First-principles data

When Pt(Al) in corundum (Al₂O₃) (charge +2, spin 1/2, about C1 symmetry, nucleus: Pt with 6 O at 1.90 to 1.98 Å, part of the defect and with the most spin) is calculated with hybrid DFT (HSE06) (remark: transition-metal guests' couplings missed their lab check; much of the isotropic part may be the PAW potential's error; the orbital term is left out, and may be large), the principal component of A(¹⁹⁵Pt) with the smallest absolute value is -315 MHz, the ¹⁹⁵Pt hyperfine A-tensor eigenvalue of intermediate magnitude is -436 MHz, the principal component of A(¹⁹⁵Pt) with the largest absolute value is -887 MHz and the core-polarisation contribution to the ¹⁹⁵Pt Fermi-contact hyperfine constant is -794 MHz.